Calculated properties

formula; symmetry; case; theory; remark; result
tetragonal Co1 Ni8; I4/mmm; -; r²SCAN; -; hyperbolic bandwidth 0.00 eV
hexagonal Rh9 Si2 Sn3 Y3; P6̄2m; p-type carriers; r2SCAN + SOC; The undoped crystal's own electrons and holes change the coefficient by 10 μV/K or more up to 10²¹ per cm³ at 300 K, up to 10²¹ at 600 K and up to 10²¹ at 900 K, and the second set's often at heavier doping and lower temperature too. Those values, of which some even have their sign reversed, hang on the overlap, and on giving electrons and holes the same relaxation time. HSE06 gives these bands no gap; Seebeck coefficient S at T = 600 K and doping concentration 1e+21 cm⁻³ 9 uV/K
monoclinic Au2 F8 Ni1; C2; 197Au nuclear gamma resonance (NGR) spectrum; r2SCAN+rVV10; -; "QS(Au) -2.99 mm/s; main component Vzz of the EFG tensor at Au -27.8 ×10²¹ V/m²; EFG asymmetry parameter η at the Au site 0.27"
I41md NbAs(001) on Pnma NaMgF3(101); -; -; r2SCAN+rVV10 with HSE06 band edges; this method failed a lab check: a barrier's change between two metals on one substrate; "Schottky barrier to the conduction band 4.17 eV; Schottky barrier to the valence band 5.44 eV"